Computed values

## gas-phase reaction Y(iPr)3 → Y(iPr)2 + iPr
a collision-limit estimate on r²SCAN-D4//PBE0-D3(BJ) results
remark: not checked against measurements
log10 of an upper bound on the high-pressure rate constant in s⁻¹ (200 °C): -5.4
log10 of an upper bound on the high-pressure rate constant in s⁻¹ (300 °C): -1.1
log10 of an upper bound on the high-pressure rate constant in s⁻¹ (400 °C): 2.0

## alpha-quartz silica in No. 154, zirconium-on-silicon substitution, charge -1, spin 1/2, about C2 symmetry, nucleus: O with 2 Si at 1.60 to 1.63 Å, 3.56 Å from the atom with the most spin, mean of 2 alike
HSE06 results
remark: a lower, rearranged state exists
net p spin on the atom (in its PAW sphere): 0.003 electrons

## zincblende Ge0.5Si0.5 in No. 216, niobium-on-germanium substitution, ordered structure, charge state -1, 2 unpaired electrons
HSE06 results
remark: from a small supercell, whose images affect the defect strongly
on-site force constant of Nb (in any direction): 14.1 eV/Å²

## the reaction CHC* → CH* + C* on Al-terminated RuAl(100)
optB88-vdW//rev-vdW-DF2 results
remark: the same calculation in rev-vdW-DF2 missed its lab check
activation barrier from the adsorbed reactant: 1.74 eV